Q: What does r2SCAN give for SrCoSb2S5 (space group P2_1)?
A: The net magnetic moment is 0.00 μB/atom.

Task: estimate the HSE06 result for Cu2NOF5 (space group Cc).
Answer: mean altermagnetic splitting in HSE06 0.073 eV

Q: What does r2SCAN give for the (010) surface of Sr3Ca5Mn8O24 (space group Pmc21)?
A: The ionization energy is 6.08 eV.

Task: estimate the derived from r²SCAN and from the RPA on formation and cohesion (on r²SCAN's orbitals) result for CaIrGe2 (space group Cmcm).
Answer: disagreement between the RPA's formation energy and the functional's 0.10 eV per atom

Q: What does r2SCAN give for ScTi2N(100) surface (space group Cmmm)?
A: The surface energy is 1.66 J/m2.

Q: What does r²SCAN+rVV10 give for RhC2O5 (space group P2_1/c)?
A: The formation energy is -1.15 eV/atom.

Q: What does r2SCAN give for Zr8MnRu3O2(01-12) surface (space group R-3m)?
A: The surface energy is 2.00 J/m2.

Task: estimate the r²SCANh result for ScBe4C2N (space group R3m).
Answer: calculated least direct gap 2.69 eV, density 3.12 g/cm³ and energy above competing phases 56 meV/atom